| formula | system | method | remark | bond dissociation energy at 0 K [eV] |
|---|---|---|---|---|
| gas-phase C2F5 fragmenting into C2F4 and atomic fluorine | parent molecule: pentafluoroethyl radical | r2SCAN-D4//ωB97X-D3(BJ) | not checked against measurements | 3.34 |
| gas-phase dissociation NbCl4(SMe) → NbCl4 + SMe | - | r2SCAN-D4//ωB97X-D3(BJ) | not checked against measurements | 2.21 |
| gas-phase dissociation BH2(NMe3) → BH2 + NMe3 | - | r2SCAN-D4//ωB97X-D3(BJ) | not checked against measurements | 1.75 |
| the gas-phase dissociation TaI → Ta + I | - | r2SCAN-D4//ωB97X-D3(BJ) | not checked against measurements; includes a large, rough spin-orbit shift; a ground state's spin is unsure; an atom's spin-orbit lowering may be too small | 2.95 |
| gas-phase dissociation In(OMe)2 → In(OMe) + OCH3 | - | r2SCAN-D4//ωB97X-D3(BJ) | not checked against measurements | 1.19 |
| the gas-phase dissociation AlHCl → AlH + Cl | - | ωB97M-V//ωB97X-D3(BJ) | not checked against measurements | 3.53 |
| the gas-phase dissociation AlMe3(NMe3) → AlMe3 + NMe3 | - | ωB97M-V//ωB97X-D3(BJ) | not checked against measurements | 1.18 |
| the gas-phase dissociation InMe2I → InMeI + CH3 | - | B2GP-PLYP-D3(BJ)//ωB97X-D3(BJ) | not checked against measurements | 2.54 |
| gas-phase AlBr3(CO) fragmenting into AlBr2(CO) and atomic bromine | - | ωB97M-V//ωB97X-D3(BJ) | not checked against measurements | 4.27 |
| the gas-phase dissociation SnMeBr2 → SnMeBr + Br | - | B2GP-PLYP-D3(BJ)//ωB97X-D3(BJ) | not checked against measurements | 1.97 |
| the gas-phase dissociation i-C3F7OCH3 → CH3OCFCF3 + CF3 | parent molecule: heptafluoroisopropyl methyl ether | PBE0-D3(BJ)//ωB97X-D3(BJ) | not checked against measurements | 3.48 |
| the gas-phase dissociation SnMe3F → SnMe3 + F | - | ωB97M-V//ωB97X-D3(BJ) | not checked against measurements | 5.34 |
| gas-phase CHBrI fragmenting into CHI and atomic bromine | - | B2GP-PLYP-D3(BJ)//ωB97X-D3(BJ) | not checked against measurements; a ground state's spin is unsure | 3.11 |
| gas-phase CCl2 fragmenting into CCl and atomic chlorine | - | PBE0-D3(BJ)//ωB97X-D3(BJ) | not checked against measurements | 3.35 |
| the gas-phase dissociation ZnEt2(OMe2) → ZnEt2 + Me2O | - | ωB97M-V//ωB97X-D3(BJ) | not checked against measurements | 0.29 |
| gas-phase CH2FBr fragmenting into CHFBr and atomic hydrogen | - | B2GP-PLYP-D3(BJ)//ωB97X-D3(BJ) | not checked against measurements | 4.13 |
| reaction Rh(NH2)(g) → Rh(g) + NH2(g) | - | ωB97M-V//ωB97X-D3(BJ) | not checked against measurements; a ground state's spin is unsure; an atom's spin-orbit lowering may be too small | 2.74 |
| gas-phase dissociation n-C5H12 → CH3CH2CHCH2CH3 + H | parent molecule: pentane | B2GP-PLYP-D3(BJ)//ωB97X-D3(BJ) | not checked against measurements | 4.08 |
| gas-phase dissociation ZnCl(OtBu) → Zn(OtBu) + Cl | - | ωB97M-V//ωB97X-D3(BJ) | not checked against measurements | 4.53 |
| gas-phase VO2Br fragmenting into VOBr and atomic oxygen | - | B2GP-PLYP-D3(BJ)//ωB97X-D3(BJ) | not checked against measurements | 6.14 |
| the gas-phase dissociation SiF3I → SiF3 + I | - | PBE0-D3(BJ)//ωB97X-D3(BJ) | not checked against measurements | 3.34 |
| gas-phase dissociation MeOCH2CH2OMe → CH3OCH2CH2OCH2 + H | parent molecule: 1,2-dimethoxyethane | PBE0-D3(BJ)//ωB97X-D3(BJ) | not checked against measurements | 3.92 |
| the gas-phase dissociation Hacnac → CH3NHC(CH2)CHC(O)CH3 + H | parent molecule: 4-methylamino-3-penten-2-one | B2GP-PLYP-D3(BJ)//ωB97X-D3(BJ) | not checked against measurements | 3.85 |
| gas-phase dissociation Zr(OEt) → Zr + OEt | - | B2GP-PLYP-D3(BJ)//ωB97X-D3(BJ) | not checked against measurements; spin-contaminated; an atom's spin-orbit lowering may be too small; a structure keeps a stray imaginary mode | 4.83 |
| gas-phase MoF5(SH) fragmenting into MoF4(SH) and atomic fluorine | - | ωB97M-V//ωB97X-D3(BJ) | not checked against measurements | 2.84 |
| gas-phase HOCl fragmenting into ClO and atomic hydrogen | - | ωB97M-V//ωB97X-D3(BJ) | not checked against measurements | 3.98 |
| gas-phase NbCl4(NCO) fragmenting into NbCl3(NCO) and atomic chlorine | - | ωB97M-V//ωB97X-D3(BJ) | not checked against measurements | 2.84 |
| gas-phase LuCl2 fragmenting into LuCl and atomic chlorine | - | ωB97M-V//ωB97X-D3(BJ) | not checked against measurements | 4.34 |
| dissociation of gaseous NiBr(NH2) into NiBr and NH2 | - | CCSD(T)//ωB97X-D3(BJ) | not checked against measurements | 3.12 |
| gas-phase dissociation Ti(NMe2)(OH)3 → Ti(OH)3 + NMe2 | - | r2SCAN-D4//ωB97X-D3(BJ) | not checked against measurements | 3.09 |
| gas-phase GeHCl fragmenting into GeCl and atomic hydrogen | - | ωB97M-V//ωB97X-D3(BJ) | not checked against measurements | 2.77 |
| dissociation of gaseous Ru(O2CH)2 into Ru(O2CH) and O2CH | - | r2SCAN-D4//ωB97X-D3(BJ) | not checked against measurements | 4.45 |